Calculated properties

Within DLPNO-CCSD(T)/CBS//B3LYP-D4 plus ωB97M-V/SMD solvation, the Si(NH2)(OH)2-OSiH3 + HF2⁻ reaction in water (Si–O cleavage, silicon oxynitride cluster model) (3 further explicit waters, etchant at 1 mol/L, associative path) (remark: this method missed its lab check; the change with temperature is unreliable; probably overstates the barrier, as another protonated group would leave first) is found to have a log10 of the Eyring rate per bond in s⁻¹ (80 °C, 1 mol/L of etchant) of 3.5.
Within r²SCAN+rVV10, the reaction O-H* + MoO2Cl2 → O-MoO2Cl* + HCl (first ligand exchange) on hydroxylated wurtzite ZnO(0001) (5.6 bridging OH nm⁻²) (1.08 nm² cell) (remark: a more strongly bound state lies off this path; other bonds change too; the polar slab has an unscreened field) is found to have a zero-point correction to the activation barrier (from the adsorbed state) of -0.14 eV and a zero-point correction to the adsorption energy before reaction of 0.10 eV.
Within HSE06-D3(BJ) on r²SCAN+rVV10 geometries, a single H2S molecule on a suspended graphene membrane with a nanopore left by one missing six-membered ring and 6 oxygen atoms replacing the rim carbons (remark: r2SCAN+rVV10 missed its lab check on the few such cases measured; partly strain, at r2SCAN+rVV10's lattice constant) is found to have an energy relative to the free gas (at the transition state for passing through) of 0.94 eV and a barrier to pass through the sheet from its physisorption well of 1.21 eV.
the surface reaction SiHOCH(CH3)2(ads) → SiOCH(CH3)2(ads) + H(ads) on C49-TiSi2(021) with Si termination (lattice parameters a < c < b) was studied in r²SCAN+rVV10//rev-vdW-DF2 (remark: the same calculation in rev-vdW-DF2 missed its lab check; the surface itself rearranges), where its activation barrier from the adsorbed reactant equals 0.18 eV.
Within rev-vdW-DF2, adsorbed CHCCHC on Rh(111) is found to have a net Bader charge on the adsorbate of -0.56 e, a work function change on adsorption (one adsorbate per 1.01 nm²) of -0.56 eV and a highest harmonic wavenumber of the adsorbate of 3052 cm-1.
hexagonal CaHgPb (P6_3/mmc, No. 194) (r2SCAN structure) was studied in HSE06, where its ballistic conductance per area (across the (0001) plane) equals 0.254 ×10¹⁵ S/m², its ballistic conductance per area (across the (10-10) plane) equals 0.341 ×10¹⁵ S/m², its ballistic conductance per area (across the (11-20) plane) equals 0.348 ×10¹⁵ S/m² and its ballistic conductance per area (across the (10-11) plane) equals 0.357 ×10¹⁵ S/m².
Within PBEsol ΔSCF on HSE06 geometries, an Al atom (bonded to 4 O at 1.70 to 1.80 Å; 2.3 Å from the defect's centre; at the interface) at interstitial H (charge +1; 1.5 Å into the amorphous SiO2 from the interface) in a stack of bilayer of a-Al2O3 on top of a-SiO2 (remark: atoms' shifts narrowly missed their lab check; one small model of the interface; includes a wider rearrangement of the stack; the frozen core made Al's shifts 12% off in test molecules; not converged with the cell's size) is found to have a core-level Al 2p binding-energy shift (relative to the same atom without the defect) of 0.34 eV and an initial-state part of the Al 2p shift (relative to the same atom without the defect) of 0.28 eV.
Within rev-vdW-DF2//r²SCAN+rVV10, the etch step (*CH2)(*O)2SiF + HF(g) → (*O)2SiF2 + *CH3 (HF breaking the Si-C back bond; CH2 in place of one of the site's O neighbours) on α-cristobalite SiO2(101) with 4.9 single silanols per nm² (1.63 nm² cell) (remark: r2SCAN+rVV10 missed its lab check on barriers) is found to have an activation barrier (from the adsorbed state) of 2.32 eV, a transition-state energy (relative to the separated reactants) of 1.67 eV and a reverse barrier of 2.02 eV.
A surface Ti atom (bonded to 5 N, and to N of the adsorbate; 0.1 Å below the adsorbate-free surface's top heavy atom) beside intact adsorbed NH3 on clean TiN(100) surface (coverage 0.86 per nm²) was studied in r²SCAN ΔSCF on r²SCAN+rVV10 geometries (remark: its lab check passed, but had no case like this), where its core-level Ti 2p3/2 binding-energy shift (relative to the substrate's own line) equals 0.15 eV, its initial-state part of the Ti 2p3/2 shift (relative to the substrate's own line) equals 0.24 eV and its final-state (screening) part of the Ti 2p3/2 shift (relative to the substrate's own line) equals -0.09 eV.
Within r²SCAN+rVV10, the TiN/o-ZrO2/TiN stack in short circuit ((001)-oriented Pca2_1 film, Ti-terminated (111) electrodes) (4 cation planes thick, rock-salt TiN strained to fit the film, abrupt single-domain model, polarization counted from cubic fluorite) (remark: not checked against measurements) is found to have a lower principal strain of the electrode to fit the film (positive if tensile) of 1.7 % and a higher principal strain of the electrode to fit the film (positive if tensile) of 1.9 %.
layered hexagonal ZnO doped with 33.3 cat% Mg, held flat (stress-free, one quasi-random Zn32Mg16O48 cell) was studied in LDA (remark: not checked against measurements), where its energy relative to the wurtzite phase equals 49.9 meV per formula unit.
A C atom (bonded to 2 H, C and P) of intact adsorbed BuPO3H2 on hydroxylated monoclinic HfO2(-111), with 2.3 terminal OH and 2.3 bridging OH per nm² (coverage 0.76 per nm²) was studied in PBEsol ΔSCF on r²SCAN+rVV10 geometries (remark: its lab check passed, but had no case like this; at best metastable, as a reacted form is lower), where its core-level C 1s binding energy (from the vacuum level of the adsorbate-free surface, calibrated to one measured line) equals 290.22 eV.
Within r²SCAN on r²SCAN+rVV10 geometries, the reaction B-C + NH3 → B-NH2 + H-C of one molecule with one B-C bond in Si28B24N54C8H10 model of amorphous SiBCN with 8 at.% hydrogen (lowest found in a search over such bonds) (remark: barely checked against measurements; the glass is a bond-switching model; this glass's gap and easiest reactions may be those of defects; probably about 0.2 eV too low, to judge by coupled cluster on molecules) is found to have a transition-state energy (relative to the free gas and the empty glass) of 0.01 eV.
An Al atom (bonded to 5 O at 1.73 to 1.92 Å; 3.5 Å into the amorphous Al2O3 from the interface) in a stack of Al2O3-covered, indium-terminated InP(001) was studied in HSE06 ΔSCF (remark: atoms' shifts narrowly missed their lab check; one small model of the interface; the frozen core made Al's shifts 12% off in test molecules), where its core-level Al 2p binding-energy shift (relative to the mean line inside the amorphous Al2O3) equals -0.49 eV.
WSi2 (I4/mmm) (C11b structure, in uniaxial strain normal to (001), lateral lattice held) was studied in r²SCAN, where its longitudinal modulus (at small strain) equals 586 GPa.
Within r²SCAN molecular dynamics, one impact of a neutral 5 eV H atom on Br-terminated Si(100)-(2×1) (one Br per dimer atom) (incident along the normal, aimed at a point 0.1 Å from the highest Si atom, on a line that passes 0.77 Å from Br 2.1 Å above the top and 0.10 Å from Si at the top, slab at 0 K, depths below the host's highest atom, negative above it) (remark: the total energy wasn't well conserved; one trajectory, not a mean) is found to have a kinetic energy of the projectile (at 0.3 fs) of 5.02 eV, a kinetic energy of the projectile (at 2.3 fs) of 5.02 eV, a kinetic energy of the projectile (at 4.4 fs) of 4.92 eV, a kinetic energy of the projectile (at 6.4 fs) of 4.45 eV, a kinetic energy of the projectile (at 8.9 fs) of 3.12 eV and a kinetic energy of the projectile (at 11.1 fs) of 4.69 eV.